Calculated properties

Within r2SCAN and r2SCAN+rVV10, W3MoSe4S4 in P-6m2 (remark: signs depend on the cell's orientation) is found to have an ionic contribution to the electro-optic coefficient r22 of 0.02 pm/V. Within DFT (r2SCAN), Sr₂VO₃(PO₄) in Cm, no. 8 (remark: signs depend on the cell's orientation) is found to have an ionic contribution to the electro-optic coefficient r11 of -2.11 pm/V, an ionic contribution to the electro-optic coefficient r13 of 1.06 pm/V, an ionic contribution to the electro-optic coefficient r51 of 0.19 pm/V, an ionic contribution to the electro-optic coefficient r62 of 0.53 pm/V, an ionic contribution to the electro-optic coefficient r53 of -0.11 pm/V and an ionic contribution to the electro-optic coefficient r31 of 0.32 pm/V.